DFT results

- β-Si3N4(0001) bearing 6.0 OH and 6.0 NH per nm², following the adsorption of 0.7 HCl per nm², in-plane supercell area: 1.50 nm2: r2SCAN+rVV10 (remark: from a provisional projection; the starting surface has a lower form) average ICOHP of the H-N bonds for added H coordinated to 1 N -8.65 eV, mean ICOBI per H–N bond, added H with 1 N neighbors 0.77